Computed values

- Si(100)-(2×1):H (one H on each dimer atom) after adsorbing 5.1 HF per nm², 1.18 nm² slab cell: r2SCAN+rVV10 (remark: a rebuilt layer, which a real surface needn't reach; from a provisional projection) mean H-Si ICOHP (added H bonded to 1 Si) -6.08 eV, mean H-Si bond order ICOBI (added H bonded to 1 Si) 0.96